Crystal; Case; Theory; Remark; Result
the aqueous cleavage of the Si-H bond of SiH(SiH3)(OH)-H (a cluster model of silicon) by OH⁻; 3 further explicit waters, etchant at 1 mol/L, associative path; ωB97M-V/C-PCM//B3LYP-D4; this method missed its lab check; "reactant-complex free energy at 25 °C, referenced to the free reactants -16.9 kJ mol⁻¹; free energy of the Si–O bond-forming transition state TS1 relative to the isolated reactants at 25 °C 31.3 kJ mol⁻¹; relative Gibbs energy of intermediate 1 (adduct, 25 °C, separated reactants = 0) 8.1 kJ mol⁻¹; ΔG of TS2 vs. separated reactants (Si–H cleavage, 25 °C) 34.1 kJ mol⁻¹; ΔG(IM2) relative to isolated reactants (bond cleaved, new group on central atom, T = 25 °C) 10.0 kJ mol⁻¹; Gibbs free energy of the product complex relative to the separated reactants at 25 °C -88.6 kJ mol⁻¹"
non-crystalline In–Ga–Zn oxide with [In]:[Ga]:[Zn] = 1:3:2; "O atom (bonded to 1 In and 2 Ga; 3.76 Å from the defect) at an O vacancy (charge 0; the missing O was bonded to 2 Ga and 1 Zn; nearest metals Ga at 1.5 Å, Ga at 1.6 Å, Zn at 1.9 Å, Ga at 3.5 Å and Zn at 3.5 Å)"; LAK on r2SCAN geometries; "such values missed their lab check; a learned potential made the glass"; C_Q(¹⁷O) 4.76 MHz
Al(MeCp)I2 adsorbed on Al-terminated D023-ZrAl3(110); -; optB88-vdW//rev-vdW-DF2; "the same calculation in rev-vdW-DF2 missed its lab check on binding energies; some starts fell apart, so it may be short-lived"; "adsorption Gibbs free energy ΔG_ads(T, p) at T = 200 °C and p = 10 Pa, harmonic approximation -1.10 eV; adsorption Gibbs free energy ΔG_ads(T, p) at T = 300 °C and p = 10 Pa, harmonic approximation -0.81 eV; adsorption Gibbs free energy ΔG_ads(T, p) at T = 400 °C and p = 10 Pa, harmonic approximation -0.53 eV"
SiO2(101) (α-cristobalite, 4.9 single silanols/nm²); band of the Si-O stretch of O bonded to Si and Zr (one mode per cell) at the reacting site before the step Zr-O-H* + Hf(NMe2)4 → Zr-O-Hf(NMe2)3* + HNMe2 (earlier: ZrCl4 binds at O-H and loses Cl as HCl, then H2O replaces the grafted group's Cl with OH, releasing HCl (three times)), 1.6 nm² cell; r2SCAN+rVV10; such values missed their lab check in r2SCAN+rVV10; "harmonic frequency 1036 cm⁻¹; harmonic freq. (deuterated, H → D) 1028 cm⁻¹"